Calculated properties

Formula & Symmetry & Theory & Formation energy [eV/atom] \\
\hline
monoclinic thallium copper hafnium telluride (TlCuHfTe$_{3}$) & P2$_{1}$/m, No. 11 & r²SCAN+rVV10 & -0.6 \\